DFT results

A Zn atom (bonded to 5 O; 3.17 Å from the defect) at an O vacancy (charge +2; the missing O was bonded to 2 In, 1 Ga and 1 Zn; nearest metals Zn at 2.0 Å, In at 2.4 Å, Ga at 2.6 Å, In at 2.8 Å and Zn at 3.2 Å) in amorphous phase of InGaZnO4 (3 K/ps quench) was studied in DFT (r2SCAN) (remark: such values missed their lab check; a learned potential made the glass), where its ⁶⁷Zn C_Q equals -19.0 MHz and its EFG asymmetry parameter η equals 0.59.